Computed values

copper (Cu) [P6/mmm]; DFT (r2SCAN); imaginary part of the dielectric constant due to interband transitions at 0.5 eV 20; imaginary part of the dielectric constant due to interband transitions at 0.75 eV 44; imaginary part of the dielectric constant due to interband transitions at 1 eV 18; imaginary part of the dielectric constant due to interband transitions at 1.25 eV 7.6; imaginary part of the dielectric constant due to interband transitions at 1.5 eV 5.3; imaginary part of the dielectric constant due to interband transitions at 2 eV 13
CuPd₆Zn₂ [Fmmm]; DFT (r2SCAN); imaginary part of the dielectric constant due to interband transitions at 0.5 eV 27; imaginary part of the dielectric constant due to interband transitions at 0.75 eV 26; imaginary part of the dielectric constant due to interband transitions at 1 eV 26; imaginary part of the dielectric constant due to interband transitions at 1.25 eV 24; imaginary part of the dielectric constant due to interband transitions at 1.5 eV 22; imaginary part of the dielectric constant due to interband transitions at 2 eV 15
SrPd2Ge [R-3m]; DFT (r2SCAN); imaginary part of the dielectric constant due to interband transitions at 0.5 eV 2.6; imaginary part of the dielectric constant due to interband transitions at 0.75 eV 2.6; imaginary part of the dielectric constant due to interband transitions at 1 eV 2.4; imaginary part of the dielectric constant due to interband transitions at 1.25 eV 2.6; imaginary part of the dielectric constant due to interband transitions at 1.5 eV 9.0; imaginary part of the dielectric constant due to interband transitions at 2 eV 6.4
AgPt₂Sr₂ [C2/c]; DFT (r2SCAN); imaginary part of the dielectric constant due to interband transitions at 0.5 eV 35; imaginary part of the dielectric constant due to interband transitions at 0.75 eV 30; imaginary part of the dielectric constant due to interband transitions at 1 eV 23; imaginary part of the dielectric constant due to interband transitions at 1.25 eV 15; imaginary part of the dielectric constant due to interband transitions at 1.5 eV 14; imaginary part of the dielectric constant due to interband transitions at 2 eV 12